| Formula | Space group | Case | Method | Remark | Result |
|---|---|---|---|---|---|
| SiO2(101) (α-cristobalite, 4.9 single silanols/nm²) | - | band of the Si-O stretch of OH bonded to Si (mixed with the motion of the slab's own bonds; the higher in wavenumber of 2 such; 2 modes per cell) at the reacting site after the step O-HfCl3* + H2O → O-HfCl2(OH)* + HCl (earlier: HfCl4 binds at O-H and loses Cl as HCl), 1.6 nm² cell | GGA-PBEsol | the product may have lower forms | average bond length for the stretching mode 1.621 Å |
| HfO2 | Pca21 | Ti on Hf's site next to a vacancy of O, charge -2, spin 1, on the O site with 4 Hf at a mean 2.18 Å, about C1 symmetry, nucleus: Ti with 6 O at 2.19 to 2.36 Å, part of the defect and with the most spin | HSE | the electron may be partly the host's own | atomic spin population (Voronoi partitioning) 1.643 electrons; PAW-sphere s spin population of the atom 0.011 electrons; l = 1 component of the spin population in the atom's PAW sphere 0.013 electrons; d-projected spin magnetization within the atom's PAW sphere 1.472 electrons |
| tetragonal (P42/nmc) HfO2 with Ba on 6.25% of the cation sites and W on 6.25% of the cation sites | - | stress-free, one quasi-random Hf28Ba2W2O64 cell | r2SCAN+rVV10 | the tetragonal cell is distorted, and is tetragonal only on average | ECN of Ba 7.9; d_mean(Ba), bond length 2.560 Å; ECN of Hf 6.6; d_mean(Hf), bond length 2.135 Å; ECN of W 4.8; d_mean(W), bond length 1.867 Å |
| the gas-phase dissociative ionization e⁻ + Sn(NHMe)(NEtMe) → Sn(NHMe) + NEtMe⁺ (rearranged) + 2 e⁻ | - | - | CCSD(T)//ωB97X-D3(BJ) | not checked against measurements | thermodynamic threshold energy at 0 K 7.95 eV |